First-principles data

r2SCAN ΔSCF on r2SCAN+rVV10 geometries gives a surface Ti atom (bonded to 5 O, and to C of the adsorbate; 0.9 Å below the adsorbate-free surface's top heavy atom) beside the adsorbed product of the step InMe3 → InMe2* + Me* on bare rutile TiO2(110) (coverage 0.87 per nm²) (remark: its lab check passed, but had no case like this; its calibration, in a metal, may not carry over; the product may have lower forms; less sure, as electrons probably drifted into a level that the hole pulls down; less sure for a transition metal in a compound) a core-level Ti 2p3/2 binding energy (from the vacuum level of the adsorbate-free surface, calibrated to one measured line) of 463.42 eV.
RPBE ΔSCF on r2SCAN+rVV10 geometries gives a surface Ti atom (bonded to 9 Ti, and to O of the adsorbate; level with the adsorbate-free surface's top heavy atom) beside reacted iPrOH (split into C3H7O (on Ti) and H (on Ti)) on clean Ti(0001) (at a coverage of 0.84/nm²) (remark: its lab check passed, but had no case like this; other products may be lower) a core-level Ti 2p3/2 binding energy (from the Fermi level, calibrated to one measured line) of 453.82 eV and a core-level Ti 2p3/2 binding-energy shift (relative to the substrate's own line) of 0.08 eV.